1. Zr3Rh2NiGa3 [P-62m]: DFT-r2SCAN formation energy per atom -0.84 eV/atom
2. C2H3HgClN [P21/m, #11]: r2SCAN+D3(BJ) formation energy per atom 0.01 eV/atom
3. VZrS3Se [Cm]: HSE06+D3(BJ) formation energy per atom -1.37 eV/atom
4. SnBaTeO6 [P-6c2, #188]: r2SCAN+D3(BJ)-ATM formation energy per atom -1.99 eV/atom